{"formula": "a-SiO₂ with an OH site density of 4.1 sites/nm²", "case": "reaction [CHO2]* + HfCp(NMe2)3 → NMe2* + [CHO2]Hf(C5H5)(NMe2)2 (HfCp(NMe2)3 = (cyclopentadienyl)tris(dimethylamido)hafnium) at a full inhibitor layer of HCOOH (bound by HCOOH + OH* → CHO2* + H2O; 4.1 per nm²), less one molecule per cell,, 1.45 nm² cell, gas at 10 Pa", "xc": "transition-state theory on r2SCAN+rVV10", "remark": "not checked against measurements; from a constrained structure, not a true saddle; one patch of a glass that a learned potential made; the separated products may be too high; the slab has a lower form; with estimated vibrations", "log10 of the net rate per site in s⁻¹, ignoring competing reactions (150 °C)": -2.3, "log10 of the net rate per site in s⁻¹, ignoring competing reactions (250 °C)": -2.8, "log10 of the net rate per site in s⁻¹, ignoring competing reactions (350 °C)": -3.1}